According to r2SCAN+U shifted to the HSE06 gap, CaMn(PO4)2 (P-3) has a n_o(589 nm) of 2.04 and a refractive index for 589 nm light polarised parallel to the c-axis of 2.12.
According to r2SCAN meta-GGA, Ga2Hf2Mg (P4/mbm) has a 450 nm reflectance of 49 %, a 550 nm reflectance of 56 %, a 633 nm reflectance of 58 % and a 650 nm reflectance of 58 %.
According to r2SCAN meta-GGA, AlAu4Mg5 (P4/mmm) has a free-carrier plasma energy without interband screening of 7.82 eV, a lowest of the three principal unscreened plasma energies of 7.40 eV, a lowest plasmon energy of 8.98 eV, a plasmonic quality factor −ε_1/ε_2 at 633 nm of 2.3, a solar absorptance of an opaque sample of 14 % and a daylight transmittance of a 10 nm film of 23 %.
At the r2SCAN meta-GGA level, Zr5ScP6 (C2/m) shows a free-carrier plasma energy without interband screening of 5.19 eV, a lowest of the three principal unscreened plasma energies of 4.70 eV, a lowest plasmon energy of 18.61 eV, a solar absorptance of an opaque sample of 44 %, a daylight transmittance of a 10 nm film of 43 % and a spectral width of the hyperbolic regime of 0.00 eV.
According to r2SCAN+U, TiMgNaCl6 (C2/c) has a d_NN(Ti–Cl) of 2.42 Å, a d_NN(Mg–Cl) of 2.49 Å and a d_NN(Na–Cl) of 2.82 Å.
At the r2SCAN+SOC level, MnCuF6 (P-1) shows an orbital contribution to the Cu magnetic moment with spins oriented along [−0.43 0.59 1] of 0.008 Bohr magnetons, an orbital contribution to the Mn magnetic moment with spins oriented along [−0.43 0.59 1] of -0.019 Bohr magnetons, an orbital contribution to the Cu magnetic moment with spins oriented along [1 0.14 0.82] of 0.082 Bohr magnetons and an orbital contribution to the Mn magnetic moment with spins oriented along [1 0.14 0.82] of -0.019 Bohr magnetons.
At the r2SCAN meta-GGA level, Au4MgCa3 (P4/mmm) shows a free-carrier plasma energy without interband screening of 6.27 eV, a lowest of the three principal unscreened plasma energies of 5.83 eV, a lowest plasmon energy of 10.60 eV, a plasmonic quality factor −ε_1/ε_2 at 633 nm of 0.75, a solar absorptance of an opaque sample of 27 % and a daylight transmittance of a 10 nm film of 39 %.
According to r2SCAN meta-GGA, Pt3Mn2Ta (P4/mmm) has a d_NN(Mn–Pt) of 2.71 Å and a d_NN(Ta–Pt) of 2.81 Å.
At the r2SCAN meta-GGA level, PdEuGe (P2_1/c) shows an enthalpy of formation of -0.84 eV atom⁻¹.
At the r2SCAN+rVV10 level, LaY2AcSe4 (P2/m) shows an enthalpy of formation of -2.12 eV atom⁻¹.
At the r2SCAN+rVV10 level, GdTeCl (P4/nmm) shows a d_NN(Gd–Cl) of 2.91 Å and a d_NN(Gd–Te) of 3.19 Å.
At the r2SCAN meta-GGA level, Sc2CrGa3 (P63/mmc) shows a total magnetic moment per atom of 0.52 Bohr magnetons per atom.
According to r2SCAN+rVV10, C8H14NO7V (P-1) has a cell volume per atom of 8.9 Å3/atom.
At the r2SCAN meta-GGA level, AlLaGeO5 (C2/c) shows a cell volume per atom of 12.0 Å3/atom.
At the r2SCAN meta-GGA level, NiFeHfSc (P4mm) shows a resistivity × MFP, worst axis of 17.6 ×10⁻¹⁶ Ω m².
At the r2SCAN meta-GGA level, CsRbPd2O4 (Amm2) shows a density of electronic states at ε_F of 0.15 per eV per atom.
According to r2SCAN meta-GGA, Ni3Sr3Si7 (Amm2) has a Sr 4d projected DOS at the Fermi level (states/eV per Sr atom) of 0.29, a Ni 3d projected DOS at the Fermi level (states/eV per Ni atom) of 0.36 and a Si 3p projected DOS at the Fermi level (states/eV per Si atom) of 0.27.
According to r2SCAN+rVV10 shifted to the HSE06 gap, C10H10CoN12O2 (P21/c) has a refractive index n for 589 nm light polarised at 49° to the c axis of 1.52, a n_b(589 nm) of 1.90 and a n (λ = 589 nm, E at 31° to a) of 2.00.
According to r2SCAN+rVV10, Ir2La4Se (R-3m) has an electronic density of states N(E_F) with SO coupling of 0.35 per eV per atom.
According to r2SCAN meta-GGA, Al3Ba3Si2 (Cmcm) has a free-carrier plasma energy without interband screening of 2.03 eV, a lowest of the three principal unscreened plasma energies of 1.19 eV, a lowest plasmon energy of 10.85 eV, a solar absorptance of an opaque sample of 55 %, a daylight transmittance of a 10 nm film of 33 % and a spectral width of the hyperbolic regime of 0.22 eV.
According to r2SCAN meta-GGA, Sn3GaAg12 (P4/mmm) has an enthalpy of formation of 0.04 eV atom⁻¹.
According to r2SCAN meta-GGA, AlZnAuTi (Pmmm) has a reflectance trough wavelength of 400 nm and a reflectance at the dip of 39 %.
At the r2SCAN meta-GGA level, Ru2Sc3Si3 (Cmcm) shows an average volume of scandium atoms by Bader partitioning of 11.3 Å3, an average volume of ruthenium atoms by Bader partitioning of 21.9 Å3 and an average volume of silicon atoms by Bader partitioning of 18.9 Å3.
According to r2SCAN+U, CrP2O6 (C2/c) has a VB1–VB2 splitting in the spin channel of the VBM of 0.00 eV.